Si–N bond cleavage by aqueous HF2⁻ in the silicon nitride cluster model SiF3-NHSiF3, plus 3 explicit H2O, etchant conc. 1 M, proceeding associatively / r²SCAN-D4/SMD//B3LYP-D4 (remark: this method missed its lab check) / Gibbs free energy of the fourth transition state (2 H transfers) relative to the separated reactants at 25 °C -27.2 kJ/mol / G(TS5) − G(separated reactants) for H transfer at 25 °C -52.6 kJ/mol / G_rel of the 5th intermediate (adduct, T = 25 °C, referenced to separated reactants) -54.8 kJ/mol / Gibbs free energy of TS6 (Si-N bond cleavage) relative to the separated reactants at 25 °C -49.3 kJ/mol / ΔG of the product complex vs. separated reactants (25 °C) -96.6 kJ/mol
the aqueous cleavage of the Hf-O bond of HfF3-OSi(OH)3 (a cluster model of a silicate of Hf) by HF2⁻, 3 further explicit waters, etchant at 1 mol/L, a path on which the metal first binds the new group / LC-ωPBE-D3(BJ)/SMD//B3LYP-D4 (remark: this method missed its lab check; includes the metal's uptake of water; the metal may hold too few waters; forms with a further bridge, which can be much lower, were left out) / TS4 Gibbs energy ΔG referenced to the separate reactants at 25 °C (Hf–O bond rupture) -98.1 kJ/mol
attack of aqueous F⁻, accompanied by NH4⁺, on SiCN (modeled by the Si(CH3)(NH2)2-NHSiH3 cluster) with rupture of the Si–N bond, explicit solvation by 3 extra waters, 1 molar etchant in preassociated form, associative channel / ωB97M-V/SMD//B3LYP-D4 (remark: this method missed its lab check) / TS4 Gibbs energy ΔG referenced to the separate reactants at 25 °C (Si–N bond rupture) 28.9 kJ/mol / ΔG of the product complex vs. separated reactants (25 °C) -34.0 kJ/mol
HF2⁻-induced splitting of the Si–Si linkage in SiH2(OH)-SiH3 (a molecular model of silicon) in water with NH4⁺ present, explicit solvation by 3 extra waters, 1 molar etchant in preassociated form, associative channel / ωB97M-V/C-PCM//B3LYP-D4 (remark: this method missed its lab check; in ωB97M-V/SMD it lies below a neighboring minimum, so is no barrier from that side) / relative Gibbs energy of TS4 (hydrogen transfer, 25 °C, separated reactants taken as zero) 43.6 kJ/mol
the aqueous cleavage of the Si-O bond of SiF3-OAl(OH)2(H2O) (a cluster model of a silicate of Al) by F⁻, 3 further explicit waters, etchant at 1 mol/L, associative path / ωB97M-V/C-PCM//B3LYP-D4 (remark: this method missed its lab check; in ωB97M-V/SMD it lies below a neighboring minimum, so is no barrier from that side; includes the metal's uptake of water; the metal may hold too few waters; forms with a further bridge, which can be much lower, were left out) / relative Gibbs energy of TS4 (hydrogen transfer, 25 °C, separated reactants taken as zero) -42.8 kJ/mol
rupture of the Si–N linkage of Si(NHSiH3)(NH2)2-NH2, a molecular model of silicon nitride, by HF together with H3PO4 in aqueous medium, explicit solvation by 3 extra waters, 1 molar etchant in preassociated form, associative channel / LC-ωPBE-D3(BJ)/SMD//B3LYP-D4 (remark: this method missed its lab check) / Gibbs energy ΔG of the fourth TS (silicon–oxygen bond cleavage and hydrogen transfer) relative to the separate reactants at 25 °C -32.7 kJ/mol / ΔG(separated reactants → adduct Int4) at 25 °C -94.0 kJ/mol / G(TS5, Si–N cleavage) − G(separated reactants) at 25 °C -53.9 kJ/mol / ΔG of the product complex vs. separated reactants (25 °C) -134.2 kJ/mol
aqueous-phase hydrolysis of the Si-O linkage by water in the SiF3-OSiH3 cluster representing SiO2, in neat water with 2 additional explicit waters, associative route / DLPNO-CCSD(T)/CBS//B3LYP-D4 plus ωB97M-V/SMD solvation (remark: this method missed its lab check) / TS4 Gibbs energy ΔG referenced to the separate reactants at 25 °C (Si–O bond rupture) 41.4 kJ/mol / ΔG of the product complex vs. separated reactants (25 °C) 37.4 kJ/mol
Si-O bond breaking by HF(aq) plus H3O⁺(aq) in SiO2 modeled as a SiF3-OSi(OH)2F cluster, explicit solvation by 3 extra waters, 1 molar etchant in preassociated form, associative channel / r²SCAN-D4/SMD//B3LYP-D4 (remark: this method missed its lab check) / TS4 Gibbs energy ΔG referenced to the separate reactants at 25 °C (Si–O bond rupture) 33.7 kJ/mol / ΔG of the product complex vs. separated reactants (25 °C) 26.9 kJ/mol
the aqueous cleavage of the Sn-O bond of Sn(OH)3-OSn(OH)3 (a cluster model of SnO2) by HF2⁻, 6 further explicit waters, etchant at 1 mol/L, a path on which the metal first binds the new group / ωB97M-V/C-PCM//B3LYP-D4 (remark: this method missed its lab check; no saddle was found, so a constrained structure stands in for it; includes the metal's uptake of water; the metal may hold too few waters; forms with a further bridge, which can be much lower, were left out) / TS4 Gibbs energy ΔG referenced to the separate reactants at 25 °C (Sn–O bond rupture) -125.3 kJ/mol